With transition-state theory on r²SCAN+rVV10, we obtain for the reaction [C5H7O2]* + MoCp2H2 → H* + [C5H7O2]MoH(C5H5)2* (MoCp2H2 = bis(cyclopentadienyl)dihydridomolybdenum) at a full inhibitor layer of acetylacetone (enol) (bound by Hacac → C5H7O2* + ½ H2; 3.4 per nm²), less one molecule per cell, on clean TiN (100) facet (in-plane cell area 1.78 nm², pressure of the gas 10 Pa) (remark: not checked against measurements; from a constrained structure, not a true saddle; the constraint may raise the top; with estimated vibrations) a log10 of the prefactor of the reaction from the adsorbed state in s⁻¹ (250 °C) of 12.3 and a log10 of the rate constant of the reaction from the adsorbed state in s⁻¹ (250 °C) of -15.5.